| Formula | Symmetry | System | Functional | Result |
|---|---|---|---|---|
| W5Nb4 | I4/mmm | [110] axis strained by +3.6%, remaining dimensions unchanged | vdW-DF2 | electronic density of states near the Fermi level (within about 0.2 eV) 0.604 states/eV per atom |
| Ag4PdCa5 | P4/mmm | -0.5% [100] uniaxial strain | rev-vdW-DF2 | electronic density of states near the Fermi level (within about 0.2 eV) 0.604 states/eV per atom |
| Mo5Cu3Ni2 | Cm | at 10 GPa | r²SCAN+rVV10 | electronic density of states near the Fermi level (within about 0.2 eV) 0.719 states/eV per atom |
| AuRu2Y3 | P4/mmm | - | HSEsol | electronic density of states near the Fermi level (within about 0.2 eV) 0.418 states/eV per atom |
| Ni3Nb | Pmmn | -2% [100] uniaxial strain | DFT (PBEsol) | electronic density of states near the Fermi level (within about 0.2 eV) 0.644 states/eV per atom; energy relative to the unstrained structure 4.776 meV atom⁻¹; uniaxial stress (tension positive) -6.325 GPa |
| Al4CuCo3 | P4/mmm | -1.2% [100] uniaxial strain | r2SCAN meta-GGA | electronic density of states near the Fermi level (within about 0.2 eV) 0.349 states/eV per atom; energy relative to the unstrained structure 1.317 meV atom⁻¹; uniaxial stress (tension positive) -3.022 GPa |
| Al3Ni4W | I4/mmm | - | DFT (PBEsol) | electronic density of states near the Fermi level (within about 0.2 eV) 0.525 states/eV per atom |
| CoPt2W | Cmcm | at a pressure of 2 GPa | DFT-LDA | electronic density of states near the Fermi level (within about 0.2 eV) 0.958 states/eV per atom; degree of spin polarisation around E_F -16.70 %; largest single-site spin moment (m_max) 0.228 μ_B |